DFT results

Au3Ca2Sn (space group Pmm2, orthorhombic) by DFT (r2SCAN) → imaginary part of the interband dielectric function at 0.5 eV 22, imaginary part of the interband dielectric function at 0.75 eV 19, imaginary part of the interband dielectric function at 1 eV 31, imaginary part of the interband dielectric function at 1.25 eV 30, imaginary part of the interband dielectric function at 1.5 eV 17, imaginary part of the interband dielectric function at 2 eV 13
AuPdZn4 (space group C2/m, monoclinic) by DFT (r2SCAN) → imaginary part of the interband dielectric function at 3 eV 7.9, imaginary part of the interband dielectric function at 5 eV 4.3
ordered Ta1.5Nb0.5GeC (space group P3m1, trigonal) by DFT (r2SCAN) → imaginary part of the interband dielectric function at 3 eV 19, imaginary part of the interband dielectric function at 5 eV 11
ScRh4ZnIn2 (space group P4/mmm) by DFT (r2SCAN) → imaginary part of the interband dielectric function at 3 eV 14, imaginary part of the interband dielectric function at 5 eV 10